First-principles data

## FI3Si [No. 62], at a pressure of 4.5 GPa
HSE06+D3(BJ) results
remark: doubtful
hole conductivity effective mass (directional harmonic mean): 0.740 m0

## NaAlO2 [P63/mmc], on the lattice of AgAlO2
MS2 results
hole conductivity effective mass (directional harmonic mean): 1.041 m0

## C16H22O8 [No. 2]
r²SCAN results
hole conductivity effective mass (directional harmonic mean): 2.857 m0

## Hf3S8Zr [No. 166], uniaxial strain ∥ [1-100]: +2.4%
rev-vdW-DF2 results
hole conductivity effective mass (directional harmonic mean): 0.791 m0
energy difference ΔE with respect to the unstrained lattice: 5.015 meV atom⁻¹
uniaxial stress (+ tensile, − compressive): 3.029 GPa

## BrCl2Rb [No. 166], ε_biax = +2% in the (0001) plane, all other strains zero
r²SCAN results
remark: doubtful
hole conductivity effective mass (directional harmonic mean): 2.163 m0

## MgGeAs2 [I-42d]
TASK results
hole conductivity effective mass (directional harmonic mean): 0.263 m0

## AlO4W [No. 12], (100) plane strained biaxially by +2%
r2SCAN-L results
remark: doubtful
hole conductivity effective mass (directional harmonic mean): 6.256 m0

## Mg2SSe3Zn2 [No. 156]
r²SCAN results
hole conductivity effective mass (directional harmonic mean): 0.442 m0

## C5N4 [R3c], +4.5% shear strain between [1-100] and [11-20]
mBJ results
remark: doubtful
hole conductivity effective mass (directional harmonic mean): 3.229 m0

## MgPb3S4 [No. 12], (001) plane strained biaxially by -1%
GGA-PBEsol results
hole conductivity effective mass (directional harmonic mean): 0.214 m0
energy difference ΔE with respect to the unstrained lattice: 1.699 meV atom⁻¹
average of the two in-plane principal stresses (tension taken as positive): -1.115 GPa

## In3Ga5Se5S3 [P3m1], -0.75% biaxial strain in the (0001) plane
r2SCAN+D3(BJ) results
hole conductivity effective mass (directional harmonic mean): 0.409 m0
energy difference ΔE with respect to the unstrained lattice: 1.122 meV atom⁻¹
average of the two in-plane principal stresses (tension taken as positive): -0.887 GPa

## monoclinic benzene (C6H6), (001) plane strained biaxially by +3%
rVV10 results
remark: doubtful
hole conductivity effective mass (directional harmonic mean): 2.577 m0

## LaTaO4 [I41/a], at 20 GPa
r²SCAN results
hole conductivity effective mass (directional harmonic mean): 2.066 m0

## Br6C6 [No. 14], (100) plane strained biaxially by +1.5%
N12 results
remark: doubtful
hole conductivity effective mass (directional harmonic mean): 2.563 m0

## BrO6RhSr [No. 149]
EV93 results
hole conductivity effective mass (directional harmonic mean): 2.061 m0

## Cd5SeTe4 [No. 82]
WC results
hole conductivity effective mass (directional harmonic mean): 0.131 m0

## LaAlP2O6 [R-3m], at 10 GPa
HSE results
remark: doubtful
hole conductivity effective mass (directional harmonic mean): 1.636 m0

## Cs4Ag2PAs [Amm2], +0.8% biaxial strain in the (100) plane
GGA-PBEsol results
hole conductivity effective mass (directional harmonic mean): 0.975 m0
energy difference ΔE with respect to the unstrained lattice: 0.422 meV atom⁻¹
average of the two in-plane principal stresses (tension taken as positive): 0.269 GPa

## r-boron nitride, at a pressure of 6 GPa
BEEF-vdW results
remark: doubtful
hole conductivity effective mass (directional harmonic mean): 0.939 m0

## AuK3Na2O2Te [No. 115], (001) plane strained biaxially by -2%
HLE17 results
hole conductivity effective mass (directional harmonic mean): 1.290 m0

## Hg6S3Se2Te, 2D form, both in-plane lattice constants changed by +0.8%
DFT-LDA results
hole conductivity effective mass (directional harmonic mean): 0.245 m0

## Zr2SnSSe5 [P3m1]
TASK results
hole conductivity effective mass (directional harmonic mean): 0.358 m0

## Br3LiNa2O3W [No. 146]
r²SCAN results
remark: doubtful
hole conductivity effective mass (directional harmonic mean): 0.966 m0

## C2Cl4N3P [No. 63], (001) plane strained biaxially by -0.5%
rVV10 results
hole conductivity effective mass (directional harmonic mean): 1.619 m0
energy difference ΔE with respect to the unstrained lattice: 0.134 meV atom⁻¹
average of the two in-plane principal stresses (tension taken as positive): -0.229 GPa